First-principles data

tetragonal Nb4VMn5(110) surface (space group P4/mmm), 8.5 Å thin film
functional: r²SCAN+rVV10
remark: doubtful
WF: 4.52 eV

monoclinic HfWS4(001) surface (space group P2_1), 11.7 Å thin film
functional: DFT (PBEsol)
WF: 4.74 eV

tetragonal Hf4ZnGa(101) surface (space group P4/mcc), 8.1 Å thin film
functional: DFT (r2SCAN)
WF: 3.73 eV

Mg2LaZn2Sn2, (11-20) film, film thickness ~9 Å, plane indexed on the ordered lattice, In replacing the outermost Mg atoms
functional: DFT (r2SCAN)
WF: 3.83 eV

tetragonal Zr2PdAl2(100) surface (space group P4/mbm), 19.4 Å thin film
functional: hybrid DFT (HSE06)
WF: 3.44 eV

ScTaRuFe (space group F-43m), (110) surface, 4.4 Å film
functional: DFT (PBEsol)
WF: 4.06 eV

trigonal RhCu2(0001) surface (space group P-3m1), 18.8 Å thin film
functional: SCAN
WF: 5.06 eV

monoclinic Au4Ag3In2(100) surface (space group C2/m), 8.8 Å thin film
functional: r²SCAN+SOC
WF: 4.26 eV